Co3Si2Ge2 (#8) by SevenNet-0 (machine-learned potential) -> θD^el 340.9 K
La5As4Sb (#12) by MACE-MPA-0 (machine-learned potential) -> θD^el 269.6 K
ZnSrBaSeO6 (#216) by MACE-MPA-0 (machine-learned potential) -> θD^el 439.2 K
SnCuNb (#62) by PBEsol -> θD^el 337.3 K
CuPtLa2Mg4 (#38) by PBEsol -> θD^el 262.9 K
Mo6NbTaTi (#42) by PBEsol -> θD^el 393.5 K
Ga4InNAs4 (#8) by PET-OMAD-S (machine-learned potential) -> θD^el 317.4 K
Al4Co2Ru3Ta (#38) by PBEsol -> θD^el 507.7 K
HgZn2S3 (#1) by PET-MAD-S 1.6+D3(BJ) (machine-learned potential) -> θD^el 272.3 K
LiH3Si2O6 (#43) by MACE-MPA-0 (machine-learned potential) -> θD^el 524.5 K
GeSnSiC3 (#1) by PET-OMat-S (machine-learned potential) -> θD^el 602.3 K
Cd5STe2Se2 (#12) by MACE-MPA-0 (machine-learned potential) -> θD^el 201.7 K
GaAuNi2 (#51) by PBEsol -> θD^el 281.5 K
K2RbH2F (#139) by PBEsol -> θD^el 272.1 K
Ti4C3O (#221) by MACE-MPA-0 (machine-learned potential) -> θD^el 929.0 K
CoZrScSi2 (#12) by PBEsol -> θD^el 565.9 K
Ni6Sc5Mg (#71) by PET-OMat-S (machine-learned potential) -> θD^el 368.5 K
V3Mo8 (C2/m) by PBEsol -> θD^el 464.5 K
AgIBr2 (#12) by PBEsol -> θD^el 115.2 K
AlPt4Sc2Si (#38) by PBEsol -> θD^el 317.6 K
NbK3O2SeS (#8) by r2SCAN -> θD^el 198.2 K
Zn2CaRb2Se3S (#8) by HSE06 -> θD^el 215.4 K
NiTaHf2 (#123) by PBEsol -> θD^el 236.0 K
Ca4SrBaP2Sb2 (#107) by r2SCAN -> θD^el 196.7 K
AlZn2NaSeS3 (#8) by r2SCAN -> θD^el 301.8 K
TaHf3SiGe (#39) by r2SCAN -> θD^el 378.5 K
Hf2Sc2N3 (#12) by PBEsol -> θD^el 540.8 K
Zr5ScN6 (#12) by PBEsol -> θD^el 713.8 K
CuAuK4As2 (#12) by PBEsol -> θD^el 181.2 K
Pt4Pd2Y2Si (#12) by PET-MAD-S 1.6 (machine-learned potential) -> θD^el 247.4 K
AuLaO (#166) by PBEsol -> θD^el 221.7 K
AlRu4Ti2Hf (#47) by MACE-MPA-0 (machine-learned potential) -> θD^el 455.2 K